Co4CuTa (F-43m, No. 216), (001) in-plane biaxial strain of +1.5% by DFT-PBEsol → V/N 11.7 Å³/atom
AgInSe2 (P42/m, No. 84), +1% strain along [100], no Poisson relaxation by vdW-DF2 → hole effective mass (harmonic mean over directions) 1.364 m0
F2I4Na2Pb (I4/mmm, No. 139) by SevenNet-l3i5 (machine-learned potential) → lowest optical-branch frequency at the BZ center (negative for an imaginary mode) -66.79 1/cm
PbTa5 (Cmmm, No. 65) by TM → mean density of states in a window of roughly ±0.2 eV centred on EF 0.686 states/eV per atom